Simulation summary

Task: estimate the sX-LDA result for a (100)-cut slab of BeCN2 (around 9 Å in thickness, indices relative to the ordered structure's axes).
Answer: ionization potential (IP) 6.87 eV

Task: estimate the r²SCAN result for the (001) surface of Rb2CdF4 (I4/mmm) (20.7 Å film).
Answer: ionization potential (IP) 6.07 eV

Task: estimate the HISS result for a sheet of BSe (Fmm2) (4 layers).
Answer: ionization potential (IP) 6.15 eV

Q: What does LDA give for the (10-10) surface plane of Zn3S2Se (P31m, No. 157) (11.5 Å thick film)?
A: The ionization potential (IP) is 5.99 eV.

Q: What does LDA give for the (11-20) surface of SrGeTeO6 (P312) (10.2 Å film)?
A: The ionization potential (IP) is 7.09 eV.

Q: What does TASK give for the (11-20) surface plane of lithium niobite (LiNbO2) (R3m, No. 160) (10.1 Å thick film)?
A: The ionization potential (IP) is 2.57 eV.

Q: What does GGA-PBEsol give for the (10-11) surface plane of RaAs2O6 (P-31m, No. 162) (13.9 Å thick film)?
A: The ionization potential (IP) is 6.56 eV.

Q: What does HSE give for a (11-20) film of MgCN2 (about 8 Å thick, with Ba for the outermost Mg)?
A: The ionization potential (IP) is 3.17 eV.

Task: estimate the r²SCAN result for the (001) surface plane of LiVSi2O6 pyroxene (4.9 Å thick film).
Answer: ionization potential (IP) 5.58 eV

Task: estimate the GGA-PBEsol result for the (001) surface plane of TlHfS2Cl (P2_1/m, No. 11) (8.4 Å thick film).
Answer: ionization potential (IP) 6.14 eV

Q: What does optB88-vdW give for the (010) surface of Sr2Ag2ZrS5 (C2/m) (3.9 Å film)?
A: The ionization potential (IP) is 6.13 eV.

Q: What does TASK give for the (110) surface plane of In2PBi (I-42d, No. 122) (8.9 Å thick film)?
A: The ionization potential (IP) is 4.74 eV.

Task: estimate the r²SCAN result for the (100) surface plane of CaVAs2O8 (C2/m, No. 12) (4.0 Å thick film).
Answer: ionization potential (IP) 6.26 eV

Q: What does HSE give for the (010) surface of InAlTe3 (Cc) (6.4 Å film)?
A: The ionization potential (IP) is 5.84 eV.

Q: What does vdW-DF-C09 give for the (11-20) surface of SrAg2Te2 (P-3m1) (6.9 Å film)?
A: The ionization potential (IP) is 4.31 eV.

Task: estimate the HSE result for the (100) surface plane of paramontroseite vanadium dioxide (4.6 Å thick film).
Answer: ionization potential (IP) 7.10 eV